With r2SCAN, we obtain for the (11-20) surface of Sn2Pb3Se2Te3 (R3m) (d_slab = 4.4 Å) an electron affinity of 3.4 eV.

With PBEsol+D3(BJ), we obtain for the (11-20) surface of ZnHgMg2S4 (P3m1) (d_slab = 8.0 Å) an electron affinity of 3.8 eV.